BaLa2O4 (space group P1)
functional: a fit to the RPA's screening (on r²SCAN's bands)
inverse range of the screening: 1.31 Å⁻¹